First-principles data

At the DFT-r2SCAN level, monoclinic CaZnGa in C2/m, #12 shows a principal EFG component V_zz at the Ca site of 0.88 ×10²¹ V/m², a Ca-site field-gradient asymmetry parameter of 0.07, a Ca NQCC (absolute value) of 0.864 MHz, a highest NQR transition frequency for Ca of 0.185 MHz, a principal EFG component V_zz at the Zn site of 4.32 ×10²¹ V/m² and a Zn-site field-gradient asymmetry parameter of 0.11.

According to DFT-r2SCAN, rhombohedral Ag₃SF in R3, #146 has a principal EFG component V_zz at the F site of -4.85 ×10²¹ V/m² and a F-site field-gradient asymmetry parameter of 0.00.

According to r2SCAN+rVV10, tetragonal Rb₂Sc₂Bi₂S in I4/mmm, #139 has a principal EFG component V_zz at the Rb site of -1.46 ×10²¹ V/m², a Rb-site field-gradient asymmetry parameter of 0.00, a Rb NQCC (absolute value) of 4.71 MHz, a highest NQR transition frequency for Rb of 2.35 MHz, a principal EFG component V_zz at the Sc site of -3.95 ×10²¹ V/m² and a Sc-site field-gradient asymmetry parameter of 0.79.

At the DFT-r2SCAN level, monoclinic Li₃CuNp₂Se₆ in C2/m, #12 shows a principal EFG component V_zz at the Cu site of 0.84 ×10²¹ V/m², a Cu-site field-gradient asymmetry parameter of 0.03, a Cu NQCC (absolute value) of 4.47 MHz and a highest NQR transition frequency for Cu of 2.23 MHz.

According to DFT-r2SCAN, YP3O9 in Cc has a principal EFG component V_zz at the Y site of -3.32 ×10²¹ V/m² and an Y-site field-gradient asymmetry parameter of 0.47.

According to r2SCAN+rVV10, triclinic TlSb₂Cl₇ in P1̄, #2 has a principal EFG component V_zz at the Tl site of 4.06 ×10²¹ V/m² and a Tl-site field-gradient asymmetry parameter of 1.

According to DFT-r2SCAN, tetragonal YbFe₂Si₂ in I4/mmm, #139 has a principal EFG component V_zz at the Fe site of -1.59 ×10²¹ V/m², a Fe-site field-gradient asymmetry parameter of 0.00, a principal EFG component V_zz at the Si site of 1.36 ×10²¹ V/m² and a Si-site field-gradient asymmetry parameter of 0.00.

At the DFT-r2SCAN level, V2RhPt in P4/mmm shows a principal EFG component V_zz at the V site of 2.59 ×10²¹ V/m², a V-site field-gradient asymmetry parameter of 0.14, a V NQCC (absolute value) of 3.26 MHz, a highest NQR transition frequency for V of 0.698 MHz, a principal EFG component V_zz at the Rh site of 3.25 ×10²¹ V/m² and a Rh-site field-gradient asymmetry parameter of 0.00.

At the DFT-r2SCAN level, orthorhombic Tm₂ReB₆ in Pbam, #55 shows a principal EFG component V_zz at the Re site of 10.4 ×10²¹ V/m², a Re-site field-gradient asymmetry parameter of 0.19, a Re NQCC (absolute value) of 490 MHz and a highest NQR transition frequency for Re of 146 MHz.

According to DFT-r2SCAN, Pb4GaSb3O13 in R3m has a principal EFG component V_zz at the Ga site of 0.119 ×10²¹ V/m², a Ga-site field-gradient asymmetry parameter of 0.00, a Ga NQCC (absolute value) of 0.493 MHz, a highest NQR transition frequency for Ga of 0.247 MHz, a principal EFG component V_zz at the Sb site of -13.1 ×10²¹ V/m² and a Sb-site field-gradient asymmetry parameter of 0.03.

At the DFT-r2SCAN level, hexagonal La₃AuSiS₇ in P6₃, #173 shows a principal EFG component V_zz at the La site of -7.82 ×10²¹ V/m², a La-site field-gradient asymmetry parameter of 0.92, a La NQCC (absolute value) of 39.0 MHz, a highest NQR transition frequency for La of 7.58 MHz, a principal EFG component V_zz at the Si site of -0.95 ×10²¹ V/m² and a Si-site field-gradient asymmetry parameter of 0.00.

According to r2SCAN+rVV10, triclinic C₁₇H₆F₄I₂N₂O in P1̄, #2 has a principal EFG component V_zz at the O site of -17.0 ×10²¹ V/m², an O-site field-gradient asymmetry parameter of 0.28, an O NQCC (absolute value) of 10.5 MHz and a highest NQR transition frequency for O of 3.11 MHz.

At the DFT-r2SCAN level, cubic Eu₃Ni₄Ga₄ in I4̄3m, #217 shows a principal EFG component V_zz at the Eu site of -25.9 ×10²¹ V/m², a Eu-site field-gradient asymmetry parameter of 0.05, a Eu NQCC (absolute value) of 565 MHz, a highest NQR transition frequency for Eu of 169 MHz, a principal EFG component V_zz at the Ni site of -0.23 ×10²¹ V/m² and a Ni-site field-gradient asymmetry parameter of 0.80.

According to DFT-r2SCAN, rhombohedral SrPdGe₂ in R3̄m, #166 has a principal EFG component V_zz at the Sr site of 0.80 ×10²¹ V/m², a Sr-site field-gradient asymmetry parameter of 0.00, a Sr NQCC (absolute value) of 5.90 MHz, a highest NQR transition frequency for Sr of 0.984 MHz, a principal EFG component V_zz at the Pd site of 4.48 ×10²¹ V/m² and a Pd-site field-gradient asymmetry parameter of 0.00.

According to r2SCAN+U, Li4MnV3O8 in C2/m has a principal EFG component V_zz at the Mn site of -4.40 ×10²¹ V/m², a Mn-site field-gradient asymmetry parameter of 0.28, a Mn NQCC (absolute value) of 35.1 MHz and a highest NQR transition frequency for Mn of 10.4 MHz.

At the r2SCAN+rVV10 level, rhombohedral Tl₃VSb₃Se₈ in R3̄m, #166 shows a principal EFG component V_zz at the Sb site of 4.12 ×10²¹ V/m², a Sb-site field-gradient asymmetry parameter of 0.53, a Sb NQCC (absolute value) of 54.1 MHz and a highest NQR transition frequency for Sb of 15.5 MHz.